Computed values

| formula | symmetry | case | method | result | experimental value |
|---|---|---|---|---|---|
| CsTlBr2 | P-3m1 | - | PBE | computed smallest direct gap 3.277 eV | - |
| tetragonal Co2Fe3Ni7 | No. 115 | -2.4% biaxial strain parallel to (001) | PBEsol | net moment 1.32 μB per atom | - |
| bcc iron | No. 229 | - | LDA | elastic constant C12 199.6 GPa; elastic constant C44 152.7 GPa; largest spin moment on one atom 1.919 μB; Poisson's ratio (Hill average) 0.298; longitudinal speed of sound in a polycrystal 6.795 km/s; transverse speed of sound in a polycrystal 3.645 km/s | C12 = 135 GPa (single crystal, 293 K), C44 = 116 GPa (α, 298 K), ordered moment = 2.18 μB (for Fe, net of 3d and 4s parts, neutron diffraction), Poisson's ratio = 0.288 (polycrystal, 300 K, Voigt-Reuss-Hill average of single-crystal data), longitudinal speed of sound = 5.85 km/s (plate (bulk) velocity), transverse speed of sound = 3224 m/s (293 K) |
| trigonal GeSiSn2 | No. 156 | +1% [0001] uniaxial strain | LDA | volume 27.5 Å³ per atom | - |
| cubic FeMnNi6 | No. 225 | -2.25% biaxial strain parallel to (001) | PBEsol | density of states within about 0.2 eV of the Fermi level 0.812 states/eV per atom; spin polarisation near the Fermi level -28.66 %; largest spin moment on one atom 3.108 μB; energy relative to the unstrained cell 10.84 meV/atom; mean in-plane stress, positive in tension -7.280 GPa | - |
| Li4Ti3Cr5O16 | Cm | - | PBE+U | net moment 0.50 μB per atom | - |
| monoclinic GeN8Si5 | No. 6 | +2.25% biaxial strain parallel to (001), zero out-of-plane strain | GFN1-xTB (tight binding) | computed band gap 3.40 eV | - |
| HfPtSe4 | P2/m | - | PET-OMAD-S+D3(BJ) (machine-learned potential) | shear modulus (Hill average) 25.46 GPa; Young's modulus (Hill average) 65.22 GPa | - |